First-principles data

CaGa$_4$Al (space group P6/mmm) was studied in r2SCAN, where its electrons per atom (filled shells, Ga 4s) equals 1.2, its band centre from the Fermi level (filled shells, Ga 4s) equals -6.11 eV, its electrons per atom (filled shells, Ga 4p) equals 2.2, its band centre from the Fermi level (filled shells, Ga 4p) equals -3.58 eV, its electrons per atom (filled shells, Al 3p) equals 1.8 and its band centre from the Fermi level (filled shells, Al 3p) equals -4.64 eV.

Hf$_3$Ni$_3$PdAs$_4$ (space group Pm) was studied in r2SCAN, where its electrons per atom (filled shells, As 4s) equals 1.5, its band centre from the Fermi level (filled shells, As 4s) equals -12.31 eV, its electrons per atom (filled shells, As 4p) equals 3.8 and its band centre from the Fermi level (filled shells, As 4p) equals -4.48 eV.

Zr2Ti3Ge4 (space group P21/c) was studied in r2SCAN, where its electrons per atom (filled shells, Ge 4p) equals 3.1 and its band centre from the Fermi level (filled shells, Ge 4p) equals -3.08 eV.

Within r2SCAN+rVV10, KBiGeS$_4$ (space group P2$_1$/c) is found to have an electrons per atom (filled shells, K 3p) of 6.0, a band centre from the valence band top (filled shells, K 3p) of -12.84 eV, an electrons per atom (filled shells, Bi 6s) of 2.0, a band centre from the valence band top (filled shells, Bi 6s) of -9.55 eV, an electrons per atom (filled shells, Bi 6p) of 2.1 and an electrons per atom (filled shells, Ge 4s) of 1.2.

Within r2SCAN+rVV10, AgSbCl$_6$ (space group P4$_2$/m) is found to have an electrons per atom (filled shells, Ag 4d) of 9.9, a band centre from the valence band top (filled shells, Ag 4d) of -1.51 eV, an electrons per atom (filled shells, Sb 5s) of 1.3, a band centre from the valence band top (filled shells, Sb 5s) of -10.95 eV, an electrons per atom (filled shells, Sb 5p) of 2.2 and an electrons per atom (filled shells, Cl 3p) of 5.4.

Within r2SCAN, AgGa$_2$Al$_9$ (space group P4/mmm) is found to have an electrons per atom (filled shells, Ag 4d) of 9.7, a band centre from the Fermi level (filled shells, Ag 4d) of -5.87 eV, an electrons per atom (filled shells, Ga 4s) of 1.2, a band centre from the Fermi level (filled shells, Ga 4s) of -5.66 eV, an electrons per atom (filled shells, Ga 4p) of 2.1 and a band centre from the Fermi level (filled shells, Ga 4p) of -4.39 eV.

Tl4TeBrF (space group P21/m) was studied in r2SCAN+rVV10, where its electrons per atom (filled shells, Te 5p) equals 4.3, its band centre from the valence band top (filled shells, Te 5p) equals -1.57 eV, its electrons per atom (filled shells, Br 4p) equals 5.4, its band centre from the valence band top (filled shells, Br 4p) equals -2.75 eV, its electrons per atom (filled shells, F 2p) equals 5.6 and its band centre from the valence band top (filled shells, F 2p) equals -4.99 eV.

Within r2SCAN, Ba$_2$ZrO$_4$ (space group Pbam) is found to have an electrons per atom (filled shells, Ba 5p) of 5.9, a band centre from the valence band top (filled shells, Ba 5p) of -10.53 eV, an electrons per atom (filled shells, Zr 4d) of 1.8, a band centre from the valence band top (filled shells, Zr 4d) of -2.28 eV, an electrons per atom (filled shells, O 2p) of 5.2 and a band centre from the valence band top (filled shells, O 2p) of -1.37 eV.

Within r2SCAN+rVV10, PbMgSn2Cl8 (space group P2/m) is found to have an electrons per atom (filled shells, Pb 6s) of 2.0, a band centre from the valence band top (filled shells, Pb 6s) of -6.70 eV, an electrons per atom (filled shells, Pb 6p) of 1.2, an electrons per atom (filled shells, Sn 5s) of 2.0, a band centre from the valence band top (filled shells, Sn 5s) of -4.60 eV and an electrons per atom (filled shells, Sn 5p) of 1.3.

Within r2SCAN, Na$_4$(O$_2$)$_3$ (space group Cc) is found to have an electrons per atom (filled shells, O 2p) of 4.4 and a band centre from the Fermi level (filled shells, O 2p) of -4.03 eV.

Within r2SCAN, CoZr2S4 (space group Cm) is found to have an electrons per atom (filled shells, Co 3d) of 7.8, a band centre from the valence band top (filled shells, Co 3d) of -2.09 eV, an electrons per atom (filled shells, Zr 4d) of 2.8, an electrons per atom (filled shells, S 3p) of 4.6 and a band centre from the valence band top (filled shells, S 3p) of -4.15 eV.

Within r2SCAN+rVV10, Y$_6$CTe$_3$Se$_2$ (space group C2/m) is found to have an electrons per atom (filled shells, Y 4d) of 2.1, an electrons per atom (filled shells, C 2p) of 3.3, a band centre from the Fermi level (filled shells, C 2p) of -2.64 eV, an electrons per atom (filled shells, Te 5s) of 1.6, a band centre from the Fermi level (filled shells, Te 5s) of -12.40 eV and an electrons per atom (filled shells, Te 5p) of 4.6.

ScMg$_3$Pd$_2$ (space group Fd$\bar{3}$m) was studied in r2SCAN, where its electrons per atom (filled shells, Sc 3d) equals 1.9, its band centre from the Fermi level (filled shells, Sc 3d) equals -2.29 eV, its electrons per atom (filled shells, Pd 4d) equals 9.5 and its band centre from the Fermi level (filled shells, Pd 4d) equals -3.45 eV.

Y$_2$Ni$_{17}$ (space group R$\bar{3}$m) was studied in r2SCAN, where its electrons per atom (filled shells, Y 4d) equals 2.3, its band centre from the Fermi level (filled shells, Y 4d) equals -2.89 eV, its electrons per atom (filled shells, Ni 3d) equals 8.8 and its band centre from the Fermi level (filled shells, Ni 3d) equals -2.18 eV.

La$_3$CeO$_6$ (space group R$\bar{3}$) was studied in r2SCAN+U, where its electrons per atom (filled shells, Ce 4f) equals 1.2, its band centre from the valence band top (filled shells, Ce 4f) equals -0.58 eV, its electrons per atom (filled shells, O 2p) equals 4.8 and its band centre from the valence band top (filled shells, O 2p) equals -4.37 eV.

GeO$_2$ (germanium dioxide) (space group C222$_1$) was studied in r2SCAN, where its electrons per atom (filled shells, Ge 4s) equals 0.5, its band centre from the valence band top (filled shells, Ge 4s) equals -7.33 eV, its electrons per atom (filled shells, Ge 4p) equals 0.9, its band centre from the valence band top (filled shells, Ge 4p) equals -3.78 eV, its electrons per atom (filled shells, O 2p) equals 5.0 and its band centre from the valence band top (filled shells, O 2p) equals -1.89 eV.